Calculated properties

AgCo (P4/mmm) was studied in DFT (LDA), where its net spin moment equals 0.85 μB/atom.
Hg2 P4 Sr3 (No. 12) (with the lattice vectors of Sr$_{3}$Zn$_{2}$P$_{4}$) was studied in DFT-r2SCAN, where its calculated band gap equals 0.00 eV.
Within SCAN+rVV10, Mn1 Pt2 Zr1 (No. 123) is found to have a ΔH$_{f}$ of -1.01 eV per atom.
Ga1 Ti6 Zn1 (No. 200) was studied in DFT-PBEsol, where its ΔH$_{f}$ equals -0.25 eV per atom.
As2 Nb1 Te3 (No. 164) was studied in DFT-HSE06, where its calculated band gap equals 0.00 eV.
Mg2 Pt1 Sr1 (No. 63) was studied in DFT (LDA) (remark: doubtful: it includes the strain energy of another functional's geometry), where its ΔH$_{f}$ equals -0.59 eV per atom.
Within HSE06+D3, SO$_{2}$ (sulfur(IV) oxide) (No. 4) is found to have a shortest O–neighbor distance in the first coordination shell of 1.423 Å and a longest O bond length in the first coordination shell of 1.423 Å.
Al2 C2 Cr3 Nb1 (No. 156) was studied in HISS (remark: doubtful: the average over energy may be far from the value at the Fermi level itself, and can even change the other way), where its density of states within about 0.2 eV of the Fermi energy equals 0.254 states/eV per atom.
Within DFT (LDA), Cd1 Hg1 S1 Te1 (No. 156) (+1% (11-20) biaxial strain) is found to have a strain energy of 1.255 meV atom⁻¹ and a direction-averaged in-plane stress σ$_{ip}$ (positive for tension) of 0.720 GPa.
Within PET-OMat-S (machine-learned potential), Ti3Fe4Ga (P4/mmm) (+4.5% biaxial strain in the (001) plane, other dimensions held) is found to have a strain energy of 58.80 meV atom⁻¹ and a direction-averaged in-plane stress σ$_{ip}$ (positive for tension) of 15.14 GPa.
Within AM05, Ni2 Ta1 Zn1 (No. 123) is found to have a mean atomic volume of 12.6 Å³/atom.
ordered MnGa$_{0.5}$Al$_{0.5}$ (No. 123) was studied in PBEsol+SOC, where its net spin moment equals 0.91 μB/atom.
Al1 Ga1 S4 Zn1 (No. 82) (+2.4% (001) biaxial strain) was studied in DFT-r2SCAN, where its mean atomic volume equals 21.3 Å³/atom.
Co1 Cs2 F1 S1 Se1 (No. 8) ([11-20] axis strained uniaxially by -1%) was studied in DFT-HSE06, where its unit-cell edge length a equals 6.433 Å, its unit-cell edge length b equals 3.737 Å, its cell parameter along the c axis equals 11.55 Å, its ρ equals 5.441 g cm⁻³, its mean nearest-neighbor separation equals 2.657 Å and its shortest Co–neighbor distance in the first coordination shell equals 2.397 Å.
C$_{14}$H$_{20}$AuF$_{12}$N$_{2}$O$_{2}$ (No. 13) was studied in r2SCAN+D4 (remark: doubtful: the cells may be in different spin or electronic states, so their differences needn't come from the stated change), where its calculated band gap equals 0.00 eV.
Within DFT-PBEsol, Hf1 S8 Sn1 V2 (No. 10) (NM calculation) is found to have a calculated band gap of 0.00 eV.